## O vacancy with added N near the amorphous HfO2/amorphous SiO2 interface, 5.5 Å deep in a-HfO2, measured from interface 1
HSE06 results
remark: one site in one model; a lower structure may be missing; not checked against measurements
ΔE of the passivation reaction with N2 molecules as reference, EF = midgap of a-HfO2 (ΔE < 0 exothermic): 1.14 eV
reaction energy of passivation by NH3 with release of 3/2 H2, Fermi level at midgap of amorphous HfO2 (negative = exothermic): 2.25 eV